compound; space group; system; functional; remark; result
MgSc2Pt2(100) surface; No. 127; 7.5 Å film; r2SCAN meta-GGA; doubtful; density of states within about 0.2 eV of the Fermi level 0.788 states/eV per atom
W2IrRh(100) surface; No. 139; 5.8 Å film; r2SCAN meta-GGA; -; density of states within about 0.2 eV of the Fermi level 0.893 states/eV per atom
Ta2WB2; -; thin (100)-oriented layer, about 12 Å thick (on the ordered crystal's own axes); r2SCAN meta-GGA; -; density of states within about 0.2 eV of the Fermi level 0.432 states/eV per atom
Sc3Ru3Ge2Si(10-10) surface; No. 189; 12.0 Å film; r²SCAN+SOC; -; density of states within about 0.2 eV of the Fermi level 0.446 states/eV per atom
Mg5YAg6(001) surface; No. 10; 14.2 Å film; HSE06 hybrid DFT; -; density of states within about 0.2 eV of the Fermi level 0.354 states/eV per atom
WCr; No. 74; -; BLYP; -; "density of states within about 0.2 eV of the Fermi level 0.629 states/eV per atom; mean Fermi velocity 5.424 10⁵ m/s"
Ba2CuO3(100) surface; No. 71; 9.4 Å film; r2SCAN meta-GGA; -; density of states within about 0.2 eV of the Fermi level 0.243 states/eV per atom
BaYPt2(110) surface; No. 123; 5.0 Å film; HSE12; doubtful; density of states within about 0.2 eV of the Fermi level 0.348 states/eV per atom
Hf3AuCu2Zn3; P-62m; (10-10) surface, 6.0 Å film; HSE06 hybrid DFT; -; density of states within about 0.2 eV of the Fermi level 0.846 states/eV per atom
WCr5(110) surface; No. 12; 11.0 Å film; r²SCAN+rVV10; -; density of states within about 0.2 eV of the Fermi level 0.880 states/eV per atom
Ti2AgCu3(11-20) surface; No. 156; 4.0 Å film; HSE06 hybrid DFT; -; density of states within about 0.2 eV of the Fermi level 0.558 states/eV per atom
WIr2Ga; P4/mmm; (110) surface, 4.0 Å film; HSE06 hybrid DFT; -; density of states within about 0.2 eV of the Fermi level 0.702 states/eV per atom
CaZn2GaAl(100) surface; No. 119; 6.1 Å film; DFT-LDA; -; density of states within about 0.2 eV of the Fermi level 0.574 states/eV per atom
TaMoSi(10-10) surface; No. 189; 17.9 Å film; HSE06 hybrid DFT; -; density of states within about 0.2 eV of the Fermi level 0.342 states/eV per atom
Sc2TiAs3(110) surface; No. 139; 10.6 Å film; r2SCAN meta-GGA; -; density of states within about 0.2 eV of the Fermi level 0.393 states/eV per atom
W2IrPt; P4/mmm; (110) surface, 9.6 Å film; HSE06 hybrid DFT; doubtful; density of states within about 0.2 eV of the Fermi level 0.572 states/eV per atom